- gaseous BaBr⁺, singlet, cation of: barium monobromide: ωB97X-D3(BJ) net Hirshfeld charge on the Ba atom 1.31 e, net Hirshfeld charge on the Br atom -0.31 e
- alpha-quartz SiO₂ (space group P3₂21, #154), Fe dopant on a Si site, net spin 4 μB at charge 0 and 5 μB at charge -1, in a metastable form at charge -1: HISS (remark: such values missed their lab check) reorganisation energy λ for q = 0, starting at the q = -1 equilibrium geometry 1.27 eV, Huang–Rhys factor S for relaxation in charge state 0 from the geometry of charge state -1 33, energy of the effective phonon mode at charge 0, 1D configuration coordinate for the 0/-1 transition 31 meV, reorganisation energy λ for q = -1, starting at the q = 0 equilibrium geometry 1.52 eV, Huang–Rhys factor S for relaxation in charge state -1 from the geometry of charge state 0 38, energy of the effective phonon mode at charge -1, 1D configuration coordinate for the 0/-1 transition 33 meV